Calculated properties

PBE run on Ca2ZrTiO6 (Fm-3m) finished: crystallographic density D_x = 4.059 g cm⁻³, mean nearest-neighbour (NN) spacing = 2.137 Å, unit cell dimension a = 8.020 Å, mean distance d_avg of the 12 nearest atoms from the Ca site = 2.836 Å
r2SCAN run on BGa2InN4 (P3m1) finished: crystallographic density D_x = 6.022 g cm⁻³, mean nearest-neighbour (NN) spacing = 1.819 Å, unit cell dimension a = 3.139 Å, c = 10.37 Å, mean distance d_avg of the 4 nearest atoms from the Ga site = 1.933 Å
PBEsol run on Hf3O8Sn (I-42m) finished: crystallographic density D_x = 9.839 g cm⁻³, mean nearest-neighbour (NN) spacing = 2.031 Å, unit cell dimension a = 5.042 Å, c = 10.38 Å, mean distance d_avg of the 4 nearest atoms from the Sn site = 1.986 Å
PBE+D3(BJ) run on Ga4S2SeTe (P3m1) (remark: doubtful) finished: crystallographic density D_x = 4.696 g cm⁻³